DFT results

transition-state theory on r2SCAN+rVV10 (no better than guessing on published processes) run on bare C54-TiSi2(001) versus amorphous SiO2 with 4.1 OH per nm², initial uptake of bis(cyclopentadienyl)dimethylhafnium with no inhibitor, precursor at 10 Pa (remark: this method missed its lab check on sticking probabilities; first steps on ideal surfaces, not a film's selectivity; one patch of a glass that a learned potential made; the slab has a lower form; this approach missed its lab check on selectivity) finished: log10 of the uptake rate on TiSi2(001) over that on SiO2 (150 °C) = 0.0, log10 of the uptake rate on TiSi2(001) over that on SiO2 (250 °C) = 0.0, log10 of the uptake rate on TiSi2(001) over that on SiO2 (350 °C) = 0.3